| Crystal | Space group | Case | Theory | Bulk modulus K [GPa] |
|---|---|---|---|---|
| tetragonal intermetallic NbAu2Zn3 | P4/mmm, tetragonal | - | PBEsol | 150 |
| tetragonal intermetallic Zr3Au2In | P4/mmm, tetragonal | - | HSE06 | 123 |
| trigonal ZrReSeTe3 | P3m1, trigonal | - | rVV10 | 38 |
| Rh2Co4AlGa5 | I4/mmm | - | PBEsol | 203 |
| Pt4Mg3In5 | P-43m | - | HSE06 | 93 |
| Zr4Cu | I4/mmm | - | MACE-MPA-0 (machine-learned potential) | 97 |
| trigonal Cd5ZnSe4Te2 | P3m1, trigonal | - | Stillinger-Weber (force field) | 50 |
| trigonal Cd3HgS2Te2 | P3m1, trigonal | - | N12 | 45 |
| RbKNa4H6 | C2/m | - | LDA | 20 |
| tetragonal strontium platinum zinc nitride (Sr2PtZnN) | P4/mmm, tetragonal | - | HSE06 | 62 |
| tetragonal lithium silver aluminum telluride (LiAgAl2Te4) | I-42m, tetragonal | - | PBEsol | 40 |
| rhombohedral TlAsSe2 | R3m, rhombohedral | - | PBEsol | 46 |
| tetragonal zirconium platinum nickel germanide (Zr2PtNiGe2) | P-4m2, tetragonal | - | PBEsol | 154 |
| SrPtAl3 | I4mm | - | PBEsol | 81 |
| monoclinic intermetallic Al2Ir | C2/m, monoclinic | - | PET-OMat-S (machine-learned potential) | 113 |
| triclinic ordered Al0.5Ga1.5Se3 | P1, triclinic | - | PBEsol | 32 |
| Sc4Bi3Te | Cmmm | - | PBEsol | 66 |
| cubic rubidium palladium hydride (Rb2PdH6) | Fm-3m, cubic | - | PBEsol | 15 |
| trigonal strontium europium copper arsenide (SrEuCu2As2) | P-3m1, trigonal | - | r²SCAN | 67 |
| Na2LiRhCl6 | R3 | - | MACE-MPA-0 (machine-learned potential) | 18 |
| Al2SbAs | P-4m2 | 1 + 1 superlattice | PBEsol | 62 |
| tetragonal Ta2Nb2Co4Si3Ge | I-42m, tetragonal | - | PBEsol | 211 |
| orthorhombic RbKAu2SeS | Amm2, orthorhombic | - | PET-MAD-S 1.6 (machine-learned potential) | 16 |
| TaZn2Si | P4/mmm | - | HSE06 | 142 |
| monoclinic TlSbCl6 | C2/m, monoclinic | - | PBEsol | 7 |
| AuPbAs | R3m | - | PET-MAD-S 1.6+D3(BJ) (machine-learned potential) | 43 |
| trigonal potassium sodium zinc arsenide (KNaZn2As2) | P-3m1, trigonal | - | PET-OMat-S (machine-learned potential) | 32 |
| tetragonal La3YO4F4 | I4mm, tetragonal | - | PBEsol | 118 |
| tetragonal intermetallic Ti3FeAl4 | P4/mmm, tetragonal | - | PET-OMat-S (machine-learned potential) | 117 |
| rhombohedral strontium platinum silicide (SrPtSi2) | R-3m, rhombohedral | - | PET-OMat-S (machine-learned potential) | 78 |
| Nb4GaGeC2 | P-6m2 | - | PET-OMat-S (machine-learned potential) | 184 |
| tetragonal yttrium gold zinc germanide (YAuZn2Ge) | I4mm, tetragonal | - | PBEsol | 101 |